Calculated properties

## methyl-terminated amorphous SiO₂ with residual OH (2.8 Si-CH₃ and 1.4 OH per nm²), a model of SiOCH, butanoic acid adsorbed, 1.45 nm² cell
HSE06-D3(BJ)//r2SCAN+rVV10 results
remark: not checked against measurements; one patch of a glass that a learned potential made; the slab may have a lower form
energy change on adsorption of the intact molecule (negative if bound): -1.00 eV

## amorphous MoO3 with 4.1 OH per nm² (a model of molybdenum's native oxide), bis(dimethylamino)dimethylsilane adsorbed, 1.46 nm² cell
rev-vdW-DF2//r2SCAN+rVV10 results
remark: not checked against measurements; an electron probably moves on adsorption; one patch of a glass that a learned potential made; the adsorbed molecule is an ion
energy change on adsorption of the intact molecule (negative if bound): -0.96 eV

## bare Ru(0001), bis(acetylacetonato)dicarbonylruthenium adsorbed, 1.57 nm² cell
r2SCAN+rVV10 results
remark: the adsorbed molecule has a nearly broken bond
energy change on adsorption of the intact molecule (negative if bound): -4.32 eV

## clean tungsten (110) surface, (cyclopentadienyl)tris(dimethylamido)hafnium adsorbed on a full inhibitor layer of pyridine (bound by pyridine → C5H4N* + ½ H2; 4.7 per nm²), less one molecule per cell,, 1.48 nm² cell
rev-vdW-DF2//r2SCAN+rVV10 results
remark: not checked against measurements
energy change on adsorption of the intact molecule (negative if bound): -0.96 eV

## m-ZrO₂(1̄11) hydroxylated with 4.5 bridging OH nm⁻², H2O adsorbed on a full inhibitor layer of butanethiol (bound by BuSH + OH* → C4H9S* + H2O; 3.0 per nm²), 1.33 nm² cell
optB88-vdW//r2SCAN+rVV10 results
remark: r2SCAN+rVV10 missed its lab check on layers' densities and losses
energy change on adsorption of the intact molecule (negative if bound): -0.86 eV

## bare TiN(100) slab, bis(tert-butylimido)bis(dimethylamido)molybdenum adsorbed on a full inhibitor layer of pyridine (bound by pyridine → C5H4N* + ½ H2; 4.5 per nm²), 1.78 nm² cell
optB88-vdW//r2SCAN+rVV10 results
remark: not checked against measurements
energy change on adsorption of the intact molecule (negative if bound): -0.96 eV

## amorphous Si₃N₄ surface with 4.3 NH₂ nm⁻² and 4.3 NH nm⁻², methoxo(methyl)bis(methylcyclopentadienyl)hafnium adsorbed on a full inhibitor layer of acetic acid (bound by AcOH + NH2* → C2H3O2* + NH3; 4.3 per nm²), 1.16 nm² cell
ωB97M-V//r2SCAN+rVV10 results
remark: not checked against measurements; one patch of a glass that a learned potential made; the slab has a lower form
energy change on adsorption of the intact molecule (negative if bound): -0.99 eV

## model native oxide of W: a-WO₃, 4.1 OH nm⁻², HfCl4 adsorbed on a full inhibitor layer of bis(dimethylamino)dimethylsilane (bound by SiMe2(NMe2)2 + 2 H* → SiC4H13N* + C2H7N; 2.0 per nm²), less one molecule per cell,, 1.46 nm² cell
rev-vdW-DF2//r2SCAN+rVV10 results
remark: not checked against measurements; one patch of a glass that a learned potential made
energy change on adsorption of the intact molecule (negative if bound): -1.73 eV

## clean molybdenum (110) surface, MoCl5 adsorbed on a full inhibitor layer of trimethoxy(phenyl)silane (bound by SiPh(OMe)3 → SiC9H13O3* + ½ H2; 1.3 per nm²), 1.54 nm² cell
r2SCAN+rVV10 results
remark: not checked against measurements
energy change on adsorption of the intact molecule (negative if bound): -4.23 eV

## amorphous HfO₂ with 6.7 OH/nm², tetrakis(ethylmethylamido)hafnium adsorbed on a full inhibitor layer of butylphosphonic acid (bound by BuPO3H2 + OH* → PC4H10O3* + H2O; 3.3 per nm²), less one molecule per cell,, 1.19 nm² cell
rev-vdW-DF2//r2SCAN+rVV10 results
remark: not checked against measurements; one patch of a glass that a learned potential made
energy change on adsorption of the intact molecule (negative if bound): -1.16 eV

## amorphous Al₂O₃ with 7.2 OH/nm², 1,3-diisopropylimidazol-2-ylidene adsorbed, 2.22 nm² cell
ωB97M-V//r2SCAN+rVV10 results
remark: not checked against measurements; one patch of a glass that a learned potential made; the slab has a lower form
energy change on adsorption of the intact molecule (negative if bound): -2.15 eV

## clean copper (111) surface, MoO2Cl2 adsorbed on a full inhibitor layer of acetylacetone (enol) (bound by Hacac → C5H7O2* + ½ H2; 2.7 per nm²), less one molecule per cell,, 1.48 nm² cell
r2SCAN+rVV10 results
remark: not checked against measurements
energy change on adsorption of the intact molecule (negative if bound): -1.96 eV

## NH₂/NH₃-terminated AlN(0001), with NH₂ on 3/4 and NH₃ on 1/4 of the topmost Al atoms, (1,3-cyclohexadiene)(p-cymene)ruthenium adsorbed, 1.00 nm² cell
r2SCAN+rVV10 results
remark: not checked against measurements; crowded by its periodic images; the polar slab has an unscreened field
energy change on adsorption of the intact molecule (negative if bound): -0.88 eV

## Cu₂O(100) with 5.6 bridging OH per 100 Å² (model for the native oxide on copper), HfCl4 adsorbed on a full inhibitor layer of 3-hexyne (bound by hexyne + H* → C6H11*; 2.8 per nm²), less one molecule per cell,, 1.43 nm² cell
optB88-vdW//r2SCAN+rVV10 results
remark: not checked against measurements; includes a rearrangement of the surface
energy change on adsorption of the intact molecule (negative if bound): -1.22 eV

## bare Pt(111), MoCl5 adsorbed on a full inhibitor layer of ethanol (bound by EtOH → C2H5O* + ½ H2; 4.2 per nm²), less one molecule per cell,, 1.67 nm² cell
rev-vdW-DF2//r2SCAN+rVV10 results
remark: not checked against measurements
energy change on adsorption of the intact molecule (negative if bound): -1.23 eV